formula; space group; functional; result
VO2F; Cc; HSE06; computed E_g^dir 3.32 eV
Li4BN2(N3); C2/m; r2SCAN; "D_calc 1.69 g/cm³; energy relative to competing phases 57 meV per atom; cohesive energy 4.25 eV per atom"